Compound	System	Functional	Remark	Result
amorphous mixed oxide of indium, gallium and zinc in the atomic proportions 1:1:2	Zn atom (with a share of the trapped electrons; neighbours O at 1.95, 2.05 and 2.16 Å; nearest metal Ga at 2.39 Å; 3.61 Å from the defect) at an O vacancy holding one H (charge -1; as H on metal; the missing O was bonded to 1 Ga and 2 Zn; nearest metals Zn at 1.6 Å, Zn at 1.9 Å, Ga at 2.0 Å, Zn at 2.9 Å and Ga at 3.3 Å)	r2SCAN	such values missed their lab check; a learned potential made the glass; it may ionize in a larger cell; metals trap two of the electrons, and in HSE06 such forms are almost never as stable as charge +1	C_Q(⁶⁷Zn) 24.6 MHz; asymmetry parameter of the nuclear quadrupole interaction 0.80
reaction dmap* → CH3N(CH2)CH2CH(CH3)O* + H* on Ni(111)	dmap: 1-dimethylamino-2-propoxide	RPBE//rev-vdW-DF2	not checked against measurements	ΔEr (each adsorbed species calculated separately) 0.28 eV
bare Cu(111)	reaction FC6H4NH2 → C6H5FN* + H* (by N-H scission), 0.88 nm² cell	RPBE//r2SCAN+rVV10	r2SCAN+rVV10 missed its lab check on barriers	surface reaction barrier starting from the adsorbed state 2.00 eV; transition-state energy relative to the separated reactants 2.42 eV
Mo(110) with 3.6 Cl/nm² on the terrace	etch step *MoCl3 + *Cl → MoCl4(g) (the Mo is an adatom, and takes Cl from the terrace), lateral cell area of 1.12 nm²	r2SCAN+rVV10	not checked against measurements; the open-shell product is less sure	overall energy barrier, desorption included (largest energy rise from any state to any later state) 5.84 eV
the gas-phase dissociative electron attachment e⁻ + SiH2ClI → SiH2Cl⁻ + I	-	ωB97M-V//ωB97X-D3(BJ)	not checked against measurements	thermochemical threshold Eth(0 K) 1.21 eV
a-InGaZnO4 (cooling rate 270 K/ps)	H atom (of a hydroxyl; nearest O at 0.983 and 1.98 Å; its O has In at 2.19 Å (which has 6 O), In at 2.19 Å (6 O), In at 2.42 Å (3 O)) at interstitial H (charge -1; as a hydroxyl; nearest metals In at 2.6 Å, In at 2.7 Å, Ga at 2.8 Å, In at 2.8 Å and In at 3.0 Å)	r2SCAN	such values missed their lab check, which had only other elements; a learned potential made the glass; metals trap two of the electrons, and in HSE06 such forms are almost never as stable as charge +1; includes a lasting rearrangement of the glass	²H quadrupolar coupling constant (C_Q) 0.244 MHz; asymmetry parameter of the nuclear quadrupole interaction 0.04
aqueous conversion of [Co(C2H5O7P2)(H2O)4]⁻ (octahedral, quartet, ligand bound by 2 phosphoryl O, protonated at alcohol O and phosphoryl O) to [Co(C2H5O7P2)(H2O)3]⁻ (octahedral, quartet, ligand bound by 3 phosphoryl O, protonated at alcohol O and phosphoryl O)	balanced by liquid water; ligand, in any protonation state: 1-hydroxyethane-1,1-diphosphonate	LC-ωPBE-D3(BJ)/SMD//B3LYP-D4 with no outer waters	not checked against measurements	standard free energy change ΔG° at 25 °C 2.1 kJ/mol
amorphous mixed oxide of indium, gallium and zinc in the atomic proportions 1:1:4	Zn atom (bonded to 4 O at 1.94 to 2.02 Å), undefected host, quenched structure no. 1	HSE06 on r2SCAN geometries	such values missed their lab check; a learned potential made the glass	C_Q(⁶⁷Zn) 23.7 MHz